First-principles data

PBE+D3(BJ) gives a freestanding sheet of Nb2WMoS8 [Cm] (layer count 1) a density of states within about 0.2 eV of the Fermi energy of 0.475 states/eV per atom.
DFT-r2SCAN gives a Ga dopant on a Si site (3-fold site) in SiC (silicon carbide) [C2/m] (1 of 36 replaced) an a of 10.15 angstrom, a b-axis lattice constant of 3.090 angstrom, a unit-cell edge length c of 5.606 angstrom, an avg. dopant–NN distance (3 neighbors) of 2.042 angstrom and a ΔV_atom/V_atom of 0.245 %.
DFT-HSE06 predicts that marcasite FeS2 [Pnnm] has a calculated widest band gap in the vicinity of the Fermi level of 2.216 eV and a calculated HOMO-LUMO energy gap ΔEHL of 2.216 eV.
DFT-PBEsol gives CsYHgSe3 [Cmcm] an E_form of -1.26 eV atom⁻¹.